{"formula": "Ge2O3", "sg": "P21/c", "xc": "BLYP", "calculated band gap [eV]": 1.96}
{"formula": "rhombohedral AgNS3", "sg": "R3m", "xc": "r2SCAN", "calculated band gap [eV]": 0.00}
{"formula": "tetragonal AuAg", "sg": "P4/nmm", "case": "in the AgIn lattice", "xc": "HSE06", "calculated band gap [eV]": 0.00}
{"formula": "fluorite-type Al2Pt", "case": "[001], [110] shear strain component = +1.12%", "xc": "r2SCAN", "calculated band gap [eV]": 0.00, "experiment": "unstrained Al2Pt (Fm-3m): band gap 0 eV (a metal, no gap)"}